Within the learned potential PET-MAD, at its own relaxed structure and not DFT's, NaRh2H6 (I4/mmm, #139) is found to have a V (MLIP-relaxed) of 7.52 Å3/atom, a formation energy after relaxation with a machine-learned potential only of -0.100 eV atom⁻¹ and an energy above hull (E_hull) from relaxation with only a machine learning interatomic potential of 76 meV/atom. Within a learned potential, which relaxed it where DFT didn't, K3PdO3 (P-1, #2) is found to have a V (MLIP-relaxed) of 17.57 Å3/atom, a formation energy after relaxation with a machine-learned potential only of -1.158 eV atom⁻¹ and an energy above hull (E_hull) from relaxation with only a machine learning interatomic potential of 65 meV/atom. Within the learned potential PET-OMATPES, at its own relaxed structure and not DFT's, Ba3NiO5 (I4/mcm) is found to have a V (MLIP-relaxed) of 16.89 Å3/atom, a formation energy after relaxation with a machine-learned potential only of -2.281 eV atom⁻¹ and an energy above hull (E_hull) from relaxation with only a machine learning interatomic potential of 61 meV/atom. Within the learned potential PET-MAD, at its own relaxed structure and not DFT's, NaLa2AlO5 (I4/mcm) is found to have a V (MLIP-relaxed) of 14.35 Å3/atom, a formation energy after relaxation with a machine-learned potential only of -3.207 eV atom⁻¹ and an energy above hull (E_hull) from relaxation with only a machine learning interatomic potential of 103 meV/atom. Within a learned potential, which relaxed it where DFT didn't, Lu5IrPb4 (P4/mcc, #124) is found to have a V (MLIP-relaxed) of 25.72 Å3/atom, a formation energy after relaxation with a machine-learned potential only of -0.549 eV atom⁻¹ and an energy above hull (E_hull) from relaxation with only a machine learning interatomic potential of 69 meV/atom. Y3Mn5O12 (Pm, #6) was studied in a learned potential, which relaxed it where DFT didn't, where its V (MLIP-relaxed) equals 10.64 Å3/atom, its formation energy after relaxation with a machine-learned potential only equals -2.720 eV atom⁻¹ and its energy above hull (E_hull) from relaxation with only a machine learning interatomic potential equals 97 meV/atom.